According to PET-OMat-S (machine-learned potential), Ta3WCo2 (Fmm2) (remark: without LO-TO splitting) has a maximum zone-center phonon frequency (no LO-TO splitting) of 323 1/cm.
According to PET-OMat-S (machine-learned potential), MgZn₂Se₂Te (#44) (remark: without LO-TO splitting) has a maximum zone-center phonon frequency (no LO-TO splitting) of 268 1/cm.
At the MACE-MPA-0 (machine-learned potential) level, InYTe2 (R3m) (on the lattice of InBiTe2) (remark: without LO-TO splitting) shows a maximum zone-center phonon frequency (no LO-TO splitting) of 161 1/cm.
At the HISS level, YCd₂AsO₆ (#146) (remark: without LO-TO splitting) shows a maximum zone-center phonon frequency (no LO-TO splitting) of 790 1/cm.
At the PBEsol+D3(BJ) level, ordered Cd₀.₂₅Mg₀.₇₅Te (#25) (remark: without LO-TO splitting) shows a maximum zone-center phonon frequency (no LO-TO splitting) of 284 1/cm.
At the r²SCAN level, NaScSe₂ (#122) (remark: doubtful: it relaxed to a cell whose proportions differ from the given one's by over 8%; without LO-TO splitting) shows a maximum zone-center phonon frequency (no LO-TO splitting) of 288 1/cm.
According to PET-OMat-S (machine-learned potential), Ba₂V₃O₉ (#4) (uniaxial strain ∥ [001]: +0.75%) (remark: without LO-TO splitting) has a maximum zone-center phonon frequency (no LO-TO splitting) of 887 1/cm.
At the r²SCAN level, ordered Cd₀.₅Hg₀.₅Se (#8) (+1.5% biaxial strain in (001), no Poisson relaxation) (remark: without LO-TO splitting) shows a maximum zone-center phonon frequency (no LO-TO splitting) of 172 1/cm.
According to GGA-PBEsol, Hf₂TaC₃ (#164) (remark: without LO-TO splitting) has a maximum zone-center phonon frequency (no LO-TO splitting) of 659 1/cm.
At the GGA-PBEsol level, Co₂HfGa (#123) (biaxial ε∥ = +3%, (001) plane) (remark: without LO-TO splitting) shows a maximum zone-center phonon frequency (no LO-TO splitting) of 225 1/cm.
At the r²SCAN level, AgCuSc₂Se₄ (#121) (+1.5% [001] uniaxial strain, lateral dimensions fixed) (remark: without LO-TO splitting) shows a maximum zone-center phonon frequency (no LO-TO splitting) of 269 1/cm.
According to HSE, ZrMn₂O₆ (#162) (at 2.5 GPa) (remark: not the ground state; without LO-TO splitting) has a maximum zone-center phonon frequency (no LO-TO splitting) of 792 1/cm.
At the LDA level, RbScO₂ (#194) (remark: without LO-TO splitting) shows a maximum zone-center phonon frequency (no LO-TO splitting) of 600 1/cm.
According to rVV10, Zn₆Te₅S (#8) (+2% biaxial strain in (001), no Poisson relaxation) (remark: without LO-TO splitting) has a maximum zone-center phonon frequency (no LO-TO splitting) of 238 1/cm.
According to r²SCAN, LaPt₂Zn₂ (#123) (remark: without LO-TO splitting) has a maximum zone-center phonon frequency (no LO-TO splitting) of 229 1/cm.
At the r²SCAN level, In2Al2AsP3 (P3m1) (remark: without LO-TO splitting) shows a maximum zone-center phonon frequency (no LO-TO splitting) of 439 1/cm.